Ge3Si [P6_3mc] by r2SCAN (remark: without LO-TO splitting) -> top optical phonon 407 cm⁻¹